Calculated properties

Within LAK on r²SCAN geometries, a Zn atom (bonded to 4 O at 1.89 to 2.07 Å) in amorphous InGaZnO4 of low density (4.75 g/cm³) (defect-free, quenched sample 7) (remark: such values missed their lab check; a learned potential made the glass) is found to have a quadrupole coupling C_Q of ⁶⁷Zn of 25.0 MHz.